Computed values

ScGaIn2O6 (R3) was studied in SCAN, where its directional harmonic mean hole mass ⟨1/m_h*⟩⁻¹ equals 2.027 m_e. SnGeSeTe (Pmc2_1) was studied in LDA, where its directional harmonic mean hole mass ⟨1/m_h*⟩⁻¹ equals 0.250 m_e. Within PW91, Sc2TiSiO7 (Cm) (remark: doubtful) is found to have a directional harmonic mean hole mass ⟨1/m_h*⟩⁻¹ of 4.707 m_e. Within PBE, Tl6TaNbSe8 (P-43m) (remark: doubtful) is found to have a directional harmonic mean hole mass ⟨1/m_h*⟩⁻¹ of 0.770 m_e. Within PBEsol, CsRbAs2O4 (Pmc21) is found to have a directional harmonic mean hole mass ⟨1/m_h*⟩⁻¹ of 3.433 m_e and an excess enthalpy over a mechanical mixture of Pbcm RbAsO2 and Pbcm CsAsO2 of 5.006 meV atom⁻¹. BiNbO4 (I4_1/amd) was studied in LDA+U, where its directional harmonic mean hole mass ⟨1/m_h*⟩⁻¹ equals 0.631 m_e. Within PW91, a sheet of PbHgTe2 (R3m) (2 layers) is found to have a directional harmonic mean hole mass ⟨1/m_h*⟩⁻¹ of 0.823 m_e. Within r²SCAN+rVV10, a sheet of BiSbTe3 (R3m) (1 layer) is found to have a directional harmonic mean hole mass ⟨1/m_h*⟩⁻¹ of 0.385 m_e. Within PBE, a sheet of Nb2O5 (P21/m) (2 layers) (remark: doubtful) is found to have a directional harmonic mean hole mass ⟨1/m_h*⟩⁻¹ of 4.304 m_e. Within PBEsol, ScInO3 (R-3) is found to have a directional harmonic mean hole mass ⟨1/m_h*⟩⁻¹ of 1.849 m_e. Within PBE, Sc3Al2N5 (Immm) is found to have a directional harmonic mean hole mass ⟨1/m_h*⟩⁻¹ of 0.417 m_e, an arithmetic mean of the Voigt and Reuss shear moduli of 148.8 GPa, an aggregate Young's modulus Y (VRH) of 362.0 GPa, a Poisson's ratio (Voigt–Reuss–Hill average) of 0.217 and a longitudinal sound speed in the polycrystalline material of 9.942 km s⁻¹. CaMg2P2O8 (R3m) was studied in PBEsol (remark: doubtful), where its directional harmonic mean hole mass ⟨1/m_h*⟩⁻¹ equals 2.482 m_e. Within r2SCAN, GaB3As4 (P-43m) is found to have a directional harmonic mean hole mass ⟨1/m_h*⟩⁻¹ of 0.198 m_e and an excess enthalpy over a mechanical mixture of F-43m BAs and F-43m GaAs of 188.7 meV atom⁻¹. Within RPBE, a sheet of α-GeSe (Pnma) (2 layers) (remark: doubtful) is found to have a directional harmonic mean hole mass ⟨1/m_h*⟩⁻¹ of 0.213 m_e. Within r2SCAN, Ti4PdPt3Sn2Si2 (Cmm2) is found to have a directional harmonic mean hole mass ⟨1/m_h*⟩⁻¹ of 0.752 m_e and an excess enthalpy over a mechanical mixture of P-43m Ti4PdPt3Sn4 and P-43m Ti4PdPt3Si4 of 25.00 meV atom⁻¹. Within PBE, AgCuBr2 (P3m1) is found to have a directional harmonic mean hole mass ⟨1/m_h*⟩⁻¹ of 0.531 m_e, an arithmetic mean of the Voigt and Reuss shear moduli of 6.78 GPa, an aggregate Young's modulus Y (VRH) of 19.03 GPa, a second-order elastic constant C11 of 39.42 GPa and a second-order elastic constant C12 of 26.42 GPa. Within GLLB-SC, TiSn2S6 (C2/m) is found to have a directional harmonic mean hole mass ⟨1/m_h*⟩⁻¹ of 0.561 m_e. Within rev-vdW-DF2, a sheet of WTeS (C2/m) (1 layer) is found to have a directional harmonic mean hole mass ⟨1/m_h*⟩⁻¹ of 1.694 m_e. r-BN (R3m) was studied in TPSS, where its directional harmonic mean hole mass ⟨1/m_h*⟩⁻¹ equals 0.913 m_e. A free-standing 2D crystal of Ge2SSe (P2_1/m) (2-layer stack) was studied in WC, where its directional harmonic mean hole mass ⟨1/m_h*⟩⁻¹ equals 0.309 m_e. Within LDA, GaSc2AlO6 (R3) (remark: doubtful) is found to have a directional harmonic mean hole mass ⟨1/m_h*⟩⁻¹ of 2.485 m_e. Within PBE, Cs3KAg2SbBi (Pm) is found to have a directional harmonic mean hole mass ⟨1/m_h*⟩⁻¹ of 1.803 m_e and an excess enthalpy over a mechanical mixture of Amm2 K4Ag2SbBi and Amm2 Cs4Ag2SbBi of 8.465 meV atom⁻¹. AlCl3 (C2/m) was studied in PBE+D3(BJ), where its directional harmonic mean hole mass ⟨1/m_h*⟩⁻¹ equals 1.599 m_e. Within r2SCAN, SnGe3Se2Te2 (Cm) (remark: doubtful) is found to have a directional harmonic mean hole mass ⟨1/m_h*⟩⁻¹ of 0.066 m_e. Mo3SeS5 (Cm) was studied in GFN1-xTB (tight binding) (remark: doubtful: it relaxed to a cell whose proportions differ from the given one's by over 8%), where its directional harmonic mean hole mass ⟨1/m_h*⟩⁻¹ equals 1.074 m_e, its arithmetic mean of the Voigt and Reuss shear moduli equals 26.64 GPa, its aggregate Young's modulus Y (VRH) equals 68.27 GPa, its highest phonon frequency at q = 0 for the cell used in the calculation equals 390.9 cm-1 and its excess enthalpy over a mechanical mixture of R3m MoSe2 and R3m MoS2 equals -13.22 meV atom⁻¹. Within PBE, ScInN2 (R-3m) is found to have a directional harmonic mean hole mass ⟨1/m_h*⟩⁻¹ of 0.422 m_e, an arithmetic mean of the Voigt and Reuss shear moduli of 100.2 GPa, an aggregate Young's modulus Y (VRH) of 253.5 GPa, a second-order elastic constant C11 of 357.0 GPa and a second-order elastic constant C12 of 103.7 GPa. Within PBEsol, Cs2HgTeS (Pmc2_1) is found to have a directional harmonic mean hole mass ⟨1/m_h*⟩⁻¹ of 1.119 m_e and an excess enthalpy over a mechanical mixture of Pbam Cs2HgS2 and Pbam Cs2HgTe2 of 12.29 meV atom⁻¹. Ga10AlSbP12 (P1) was studied in revPBE, where its directional harmonic mean hole mass ⟨1/m_h*⟩⁻¹ equals 0.859 m_e. Sr2HfSnO6 (I4/m) was studied in PBE (remark: doubtful), where its directional harmonic mean hole mass ⟨1/m_h*⟩⁻¹ equals 2.097 m_e. Within PBE, YScAlN3 (Pmmm) is found to have a directional harmonic mean hole mass ⟨1/m_h*⟩⁻¹ of 0.411 m_e, an arithmetic mean of the Voigt and Reuss shear moduli of 112.9 GPa, an aggregate Young's modulus Y (VRH) of 281.3 GPa and a highest phonon frequency at q = 0 for the cell used in the calculation of 689.8 cm-1. Within PBE+U, Ag4SO (P-43m) is found to have a directional harmonic mean hole mass ⟨1/m_h*⟩⁻¹ of 0.534 m_e. NaLiIn2Te4 (I422) was studied in PBEsol, where its directional harmonic mean hole mass ⟨1/m_h*⟩⁻¹ equals 0.435 m_e and its highest phonon frequency at q = 0 for the cell used in the calculation equals 189.9 cm-1.